| Formula | Symmetry | Functional | Calculated minimum direct band gap [eV] | Calculated energy gap including spin-orbit interaction [eV] | Calculated density [g cm⁻³] | Formation energy with respect to competing phases [meV per atom] |
|---|---|---|---|---|---|---|
| triclinic Li4As2O7 | P-1 | HSE06 | 6.09 | 6.05 | 3.16 | -4 |